DFT results

monoclinic ZrO2, C substitutional on O paired with an Y substitutional on Zr, charge +2, spin 1/2, on the O site with 3 Zr at a mean 2.09 Å, about C1 symmetry, nucleus: Zr with 6 O at 2.07 to 2.24 Å and 1 C at 2.31 Å, 2.31 Å from the atom with the most spin by r2SCAN on HSE06 geometries -> e²qQ/h (⁹¹Zr) 36.5 MHz, Voronoi spin population of the atom 0.117 electrons